Calculated properties

rutile GeO2 (P42/mnm) (+2.4% biaxial strain in the (001) plane, other dimensions held) was studied in DFT (r2SCAN), where its strain-induced change in total energy equals 15.38 meV/atom and its direction-averaged in-plane stress σip (positive for tension) equals 10.16 GPa.

MnFePtNi9 (P4mm) (-0.8% biaxial strain in the (110) plane) was studied in MACE-MPA-0 (machine-learned potential), where its strain-induced change in total energy equals 1.848 meV/atom and its direction-averaged in-plane stress σip (positive for tension) equals -3.208 GPa.

Within MACE-MPA-0 (machine-learned potential), In3GaN4 (Pm) (+2% uniaxial strain along [010]) is found to have a strain-induced change in total energy of 2.802 meV/atom and an applied uniaxial stress (σ > 0 for tension) of 2.989 GPa.

trigonal K3NaSe2O8 (-1.5% uniaxial strain along [1-100]) was studied in MACE-MPA-0 (machine-learned potential), where its strain-induced change in total energy equals 0.522 meV/atom and its applied uniaxial stress (σ > 0 for tension) equals -0.660 GPa.

Within r2SCAN+rVV10, Ba2ZrTiO6 (Amm2) (+2% biaxial strain in the (100) plane) is found to have a strain-induced change in total energy of 8.119 meV/atom and a direction-averaged in-plane stress σip (positive for tension) of 4.391 GPa.

Within DFT-PBEsol, rhombohedral Sb (R-3m) (+2% uniaxial strain along [11-20], other dimensions held) is found to have a strain-induced change in total energy of 3.524 meV/atom and an applied uniaxial stress (σ > 0 for tension) of 1.923 GPa.

Ba3TaTi2O9 (P4/mmm) (+2% biaxial strain in the (001) plane) was studied in MACE-MPA-0 (machine-learned potential), where its strain-induced change in total energy equals 9.714 meV/atom and its direction-averaged in-plane stress σip (positive for tension) equals 5.551 GPa.

alpha-GeTe (R3m) (-1.5% biaxial strain in the (11-20) plane, other dimensions held) was studied in DFT-PBEsol, where its strain-induced change in total energy equals 4.538 meV/atom and its direction-averaged in-plane stress σip (positive for tension) equals -1.833 GPa.